First-principles data

We ran LDA on a sheet of rhombohedral BN (2 layers) (remark: doubtful) and found that its ionization potential (IP) is 5.99 eV. When the (0001) surface of Mn3Sn [P63/mmc] (8.6 Å film) is calculated with PBEsol, the calculated bandgap is 0.00 eV. As measured, bulk Mn3Sn (P63/mmc) has a band gap of 0 eV (a metal, no gap).